First-principles data

wadsleyite (Mg2SiO4) (Imma), Mn substituting for Si, 1 in 8 by HSE → substitution energy E_sub 5.2 eV